Calculated properties

strontium cerate (SrCeO₃) (space group Pnma, #62) by DFT-PBEsol → volume 15.6 A^3/atom
Hf₄BN₃ (space group Pm-3m, #221) by DFT-r2SCAN → G 179 GPa, E 433 GPa
Ti3O5 (space group C2/m) by DFT-r2SCAN → G 82 GPa, E 215 GPa
Ca₃LaIn₄ (space group R-3m, #166) by r²SCAN+rVV10 → G 22 GPa, E 57 GPa
V₈O (space group P4₂/mnm, #136) by r²SCAN, quasi-harmonic to first order → r2SCAN-calculated average linear thermal expansivity at T = 300 K 6.9 ppm/K, r2SCAN average linear TEC in the range 300–1000 K 7.9 ppm/K, r2SCAN Grüneisen parameter γ at 300 K 1.45, (∂P/∂T)_V at 300 K (r2SCAN) 4.30 MPa/K
L21 Pd₂HfIn by DFT-r2SCAN → ΔEf -0.74 eV per atom
CuMg₂InSe₄ (space group I-4, #82) by r²SCANh → net magnetic moment μ 0.00 μ_B/atom
Bi₃(TeO₆)(BO₃) (space group P6₃, #173) by DFT-r2SCAN → bulk elastic modulus 70 GPa